PBEsol gives Ti8Fe3Ni (P422) a formation enthalpy of -0.23 eV/atom.
r2SCAN+SOC gives NbSi4GeC4 (Cm) (remark: doubtful: it includes the strain energy of another functional's geometry) a formation enthalpy of 0.08 eV/atom.
SCAN+rVV10 predicts that Fr$_2$I$_6$KLa (Fm-3m, cubic) has a formation enthalpy of -1.91 eV/atom.
rev-vdW-DF2 predicts that Au$_2$SbSc (I4/mmm, tetragonal) (remark: doubtful: it includes the strain energy of another functional's geometry) has a formation enthalpy of -0.51 eV/atom.
WC gives TaGaP (P4/nmm) a formation enthalpy of -0.50 eV/atom.
optB88-vdW gives SZr$_2$ (P-3m1, trigonal) a formation enthalpy of -1.21 eV/atom.
HSE06 gives Cd$_2$Se$_3$TeZn$_2$ (R3m, rhombohedral) a formation enthalpy of -0.74 eV/atom.
SCAN gives GaIn$_2$Sb$_3$ (P3m1, trigonal) (remark: doubtful: it includes the strain energy of another functional's geometry) a formation enthalpy of -0.15 eV/atom.
SG4 predicts that Mg3Pt2In (P4/mmm) has a formation enthalpy of -0.58 eV/atom.
r2SCAN+SOC gives AuBa$_2$CaSr (P4/mmm, tetragonal) a formation enthalpy of -0.34 eV/atom.
rVV10 predicts that Au2P2SeS3 (P1) has a formation enthalpy of -0.12 eV/atom.
TPSS predicts that BaLaNi2Sb2 (P-3m1) (remark: doubtful: it includes the strain energy of another functional's geometry) has a formation enthalpy of -0.74 eV/atom.